{"compound": "one B atom on free-standing monolayer h-BN with a six-atom hole (one ring) whose 6 rim atoms each carry one H", "system": "where it lands", "method": "rev-vdW-DF2 on r2SCAN+rVV10 geometries", "net magnetic moment [μB]": 1}
{"compound": "a Si dangling bond (backed by two Si and one Ge) with added F near the interface of nitrided SiO2 on Si0.75Ge0.25(110) strained to Si", "system": "0.7 Å into the Si0.75Ge0.25 from interface 1", "method": "HSE06", "remark": "one site in one model", "net spin moment, q = 0 [μB]": 0.00, "shortest interatomic distance from the F atom to a bonded neighbour, Si, charge state 0 [angstrom]": 1.610, "IAO charge of the F atom, charge state 0 [e]": -0.54}